{"compound": "reaction IrF6(g) + Zn(C2H5)2(g) → Ir(s) + Zn(g) + 2 C2H2(g) + 6 HF(g)", "method": "r2SCAN+rVV10//rev-vdW-DF2", "remark": "this method missed its lab check, putting depositions too far uphill", "ΔE_elec of reaction [eV]": 1.37, "thermodynamic driving force as ΔG of reaction at 200 °C, each gas at 1 bar [eV]": -3.60, "thermodynamic driving force as ΔG of reaction at 300 °C, each gas at 1 bar [eV]": -4.55, "thermodynamic driving force as ΔG of reaction at 400 °C, each gas at 1 bar [eV]": -5.52}
{"compound": "fluorinated monoclinic HfO2(001) surface with 7.6 bridging F atoms per nm²", "system": "F atom (bonded to Hf of the surface; F-surface Hf 2.01 Å) of reacted NF3 (split into NO (with O from the slab, with no bond to the surface) and 3 × F (on Hf)), adsorbed at a surface density of 0.95 × 10¹⁴ per cm²", "method": "r2SCAN+rVV10", "remark": "one of several forms of this termination; the surface is metastable, as it has a lower form; other products may be lower", "height above the topmost non-hydrogen atom of the adsorbate-free surface [Å]": 0.4}
{"compound": "H-covered AlN(0001)", "system": "reaction InCH3(g) + H* → InH(CH3)* (insertion in a surface bond) at a surface Al atom, H on three top atoms in four, 1.00 nm² cell", "method": "HSE06-D3(BJ)//r2SCAN+rVV10", "remark": "not checked against measurements", "energy of adsorption before reaction, with negative values for bound states [eV]": -2.86}
{"compound": "zinc-blende gallium(III) arsenide", "system": "nearest-neighbor H_i–B_Ga pair, charge 0, spin 1/2, about C3v symmetry, nucleus: As with 4 Ga at 2.44 to 2.46 Å, 3.74 Å from the atom with the most spin, mean of 3 alike", "method": "PBEsol on HSE06 geometries", "remark": "the isotropic part lacks core polarization; in a test radical the isotropic part was over 25% off the all-electron value", "⁷⁵As isotropic hyperfine coupling constant a_iso [MHz]": 49.0, "b(⁷⁵As) (anisotropic hf term, A∥ = a + 2b) [MHz]": 9.37}
{"compound": "dissociation step *Ru(CO)4 → *Ru(CO)3 + *CO on H/Ru(0001) with 9.8 H atoms per nm² already on the surface", "system": "cell cross-section 1.02 nm^2", "method": "harmonic transition-state theory on r2SCAN+rVV10//rev-vdW-DF2", "remark": "the same calculation in rev-vdW-DF2 missed its lab check on clean surfaces' barriers; may be too fast, as any rise to the separated fragments isn't counted", "log10(reaction probability per collision from the gas) at 300 °C, site blocking by the layer ignored": 0.0}
{"compound": "hydroxylated (101) face of α-cristobalite SiO2 with 4.9 OH nm⁻² present as single silanols", "system": "band of the bend of OH bonded to Si (the lower in wavenumber of 2 such; one mode per cell) at the reacting site after the step Zn-O-H* + Hf(NMe2)4 → Zn-O-Hf(NMe2)3* + HNMe2 (earlier: ZnMe2 binds at O-H and loses Me as CH4, then H2O replaces the grafted group's Me with OH, releasing CH4), supercell cross-section 1.6 nm²", "method": "GGA-PBEsol", "remark": "such values missed their lab check in r2SCAN+rVV10; the product may have lower forms", "harmonic vibrational frequency [1/cm]": 1024}
{"compound": "aqueous cleavage of the Ge-Ge bond of Ge(GeH3)2(OH)-GeH3 (a cluster model of germanium) by acid hydrolysis with H3O⁺", "system": "3 extra explicit H2O, [etchant] = 1 M, direct route, no adduct", "method": "r2SCAN-D4/SMD//B3LYP-D4", "remark": "this method missed its lab check; the change with temperature is unreliable; probably too high, as the hydronium must stay beside the bond; ωB97M-V's barriers for Ge and SiGe are far above those from measured etch rates", "base-10 logarithm of the per-bond Eyring rate in s⁻¹ at 80 °C and an etchant concentration of 1 mol L⁻¹": -12.8, "base-10 logarithm of the per-bond Eyring rate in s⁻¹ at 160 °C and an etchant concentration of 1 mol L⁻¹": -9.9}
{"compound": "product complex of the gas-phase abstraction Pt(CH3)2(cod) + O → Pt(CH2)(CH3)(cod) + OH", "system": "triplet; cod: 1,5-cyclooctadiene", "method": "PBE0-D3(BJ)//ωB97X-D3(BJ)", "remark": "not checked against measurements", "enthalpy relative to the separated reactants at 298 K [kJ/mol]": -94.1}
{"compound": "fluorinated (111)-oriented slab of bixbyite In2O3 with 3.4 × 10¹⁴ fluorine atoms per cm²", "system": "reaction In* + 3 F* + 3 Hdmae(g) → In vacancy + In(dmae)3(g) + 3 HF(g) (dmae = 2-dimethylaminoethoxide) at a top In atom (originally bonded to 3 O and 3 F), 1.78 nm^2 surface supercell", "method": "rev-vdW-DF2//r2SCAN+rVV10", "remark": "r2SCAN+rVV10 missed its lab check on which materials etch", "overall reaction energy, normalized per atom removed [eV]": 4.81}
{"compound": "amorphous gallium zinc oxide with an atomic Ga:Zn ratio of 2:1", "system": "O atom (bonded to 2 Ga and 1 Zn; 2.93 Å from the defect) at an O vacancy (charge 0; the missing O was bonded to 3 Ga; nearest metals Ga at 1.4 Å, Ga at 1.9 Å, Ga at 2.7 Å, Zn at 3.2 Å and Ga at 3.5 Å)", "method": "r²SCAN", "remark": "not checked against measurements; a learned potential made the glass; with the core hole its sign may differ", "O 1s XPS binding energy shift (initial-state approximation) referenced to the mean of all O sites in the defect-free film [eV]": 0.04, "change in the atom's initial-state O 1s binding energy on introducing the defect [eV]": -0.07}
{"compound": "the reaction CH3CH2OH* → CH3CHOH* + H* on Mo(110) precovered with 10.7 O per nm²", "system": "1.12 nm² cell", "method": "optB88-vdW//rev-vdW-DF2", "remark": "the same calculation in rev-vdW-DF2 missed its lab check on clean surfaces' barriers; the layer rearranges into a lower form than its reference; the layer has a lower arrangement that the search missed", "reverse activation energy relative to the separately adsorbed products [eV]": 1.07}
{"compound": "amorphous indium gallium oxide with an atomic In:Ga ratio of 1:2", "system": "O atom (bonded to 2 In and 2 Ga; 2.80 Å from the defect) at an O vacancy holding two H (charge 0; as two H on metals; the missing O was bonded to 3 Ga; nearest metals Ga at 1.9 Å, Ga at 2.3 Å, Ga at 2.4 Å, Ga at 2.9 Å and Ga at 3.0 Å)", "method": "r²SCAN", "remark": "not checked against measurements; a learned potential made the glass; with the core hole its sign may differ", "O 1s XPS binding energy shift (initial-state approximation) referenced to the mean of all O sites in the defect-free film [eV]": 0.25, "change in the atom's initial-state O 1s binding energy on introducing the defect [eV]": -0.20}